Computed values

r2SCAN+rVV10 gives Ge2Ga2S5 in P-3m1 (-2.4% biaxial strain in the (0001) plane) a density of states within about 0.2 eV of the Fermi energy of 0.129 states/eV per atom, an energy difference ΔE with respect to the unstrained lattice of 10.57 meV/atom and a mean in-plane normal stress in the tension-positive convention of -3.927 GPa.
HSE06 gives AuAg4 in I4/m a density of states within about 0.2 eV of the Fermi energy of 0.213 states/eV per atom.